DFT results

HSE06 hybrid DFT gives interstitial H near the interface of amorphous Al2O3 on amorphous SiO2 (2.1 Å into the amorphous Al2O3 from interface 1, bonded to 1 O at charge +1, bonded to 2 Al at charge -1) (remark: one site in one model; its depth differs with its charge; this method missed its lab check) a spacing of the (q/q−1) and (q+1/q) charge transition levels, U_eff = ε(q/q−1) − ε(q+1/q), at q = 0 of -3.03 eV.

ωB97M-V//ωB97X-D3(BJ) predicts that the gas-phase ion-pair formation e⁻ + SnMe(OH)2 → SnMe(OH)⁺ + OH⁻ + e⁻ (remark: not checked against measurements) has a thermochemical threshold at 0 K of 8.93 eV.

LDA on r2SCAN+rVV10 geometries predicts that (0001)-oriented wurtzite AlN between shorted (110)-oriented tungsten electrodes (tFE = 10 cation layers, W (bcc) strained to the FE, abrupt interfaces, single domain) (remark: not checked against measurements) has an Ez in the film (+z along the out-of-plane polarization) of 3.6 MV/cm.

r2SCAN+rVV10 gives In-doped wurtzite GaN with In on 41.7% of cation sites (zero stress, single Ga28In20N48 SQS, homogeneous polarization switching via the nonpolar h-BN-like phase) (remark: not checked against measurements) a barrier height for polarization switching of 397.8 meV per formula unit, a ΔE(reversed − initial), same dopant site occupancy of -0.4 meV per formula unit and a ferroelectric polarization Ps along c, half of the total reversal 2P_s of 121.8 μC/cm2.

PBEsol (partly with r2SCAN force constants) + T-matrix and Boltzmann transport gives Cu(Al) in α-Al2O3 [R-3c] (defect charge -2, Cu in a relaxed off-site position, scattering by free carriers excluded, 1e20 defects per cm³) (remark: the same calculation in r2SCAN missed its lab check on dopants that give free carriers; the defect's scattering is probably a little low) an average phonon-defect scattering rate at 2 THz due to force-constant changes only of 0.91 ns⁻¹, an average phonon-defect scattering rate at 3 THz due to force-constant changes only of 5.4 ns⁻¹, an average phonon-defect scattering rate at 4 THz due to force-constant changes only of 100 ns⁻¹, an average phonon-defect scattering rate at 6 THz due to force-constant changes only of 160 ns⁻¹, an average phonon-defect scattering rate at 8 THz due to force-constant changes only of 150 ns⁻¹ and an average phonon-defect scattering rate at 12 THz due to force-constant changes only of 180 ns⁻¹.

rev-vdW-DF2 gives adsorbed AlCl3 on Al-terminated Al3Ta(110) a zero-point energy change on adsorption (ΔZPE) of 0.01 eV, an adsorbate net charge from Bader charge analysis of -1.00 e, a work-function difference between the surface with and without the adsorbate, one adsorbate per 1.4 nm² of 0.56 eV and a harmonic ν_max of the adsorbate of 449 1/cm.

transition-state theory on r2SCAN+rVV10 predicts that the reaction N-H* + RuCp2 → N-Ru(C5H5)* + CpH (RuCp2 = bis(cyclopentadienyl)ruthenium) on amorphous Si3N4 film surface with NH2 and NH site densities of 4.3 and 4.3 nm⁻², respectively (lateral cell area 1.16 nm², under 10 Pa of gas) (remark: this method missed its lab check on sticking probabilities; its edge-sharing tetrahedra may be unusually reactive; one patch of a glass that a learned potential made; the slab has a lower form) has an Arrhenius activation energy Ea with the adsorbed state as initial state, T = 250 °C of 2.44 eV, a log10 of the forward prefactor in s⁻¹ at 250 °C, with the adsorbed state as the initial state of 12.0, a log10 of the surface reaction rate constant relative to the adsorbed state, k in s⁻¹, T = 250 °C of -11.5, a log10 kr (reverse reaction, kr in s⁻¹) at 250 °C of 7.0 and a log10 of the fraction of impinging molecules that react at 250 °C of -21.3.

PBEsol + Boltzmann transport with a constant mean free path predicts that full-Heusler LuPd2Sn (r2SCAN-relaxed structure) (remark: not checked against measurements) has a three-axis average of the transverse orbital MR at a field-mean free path product of 100 T nm of 1.3 %, a three-axis average of the transverse orbital MR at a field-mean free path product of 1000 T nm of 37 %, an orbital Δρ∥/ρ0 averaged over three axes at Bℓ = 100 T·nm of 0.98 % and an orbital Δρ∥/ρ0 averaged over three axes at Bℓ = 1000 T·nm of 24 %.